First-principles data

With HSE06, we obtain for Lu on Hf's site next to Mg on Hf's site in monoclinic HfO2 [P21/c] (remark: shallow levels aren't counted) a minimum stable charge of -3 e.